Calculated properties

HSE06 hybrid DFT predicts that the complex formed by a substitutional C dopant and a N interstitial in Si (charge 0, spin 1/2, about C1 symmetry, nucleus: Si with 4 Si at 2.32 to 2.41 Å, 2.37 Å from the atom with the most spin) has an atomic spin population (Voronoi partitioning) of 0.044 electrons, a net s-electron spin within the atom's projector augmented-wave sphere of 0.005 electrons, a PAW-sphere p spin population of the atom of 0.007 electrons and a d-orbital spin population in the atom's PAW sphere of 0.004 electrons.